Crystal; Symmetry; Method; E_above_hull [meV/atom]; Atomisation energy per atom [eV/atom]; Density ρ [g/cm^3]; ΔHf (incl. SOC) [eV/atom]
tetragonal CsRb2TeF; P4/mmm; r2SCAN+rVV10; 14; 3.10; 4.29; -1.935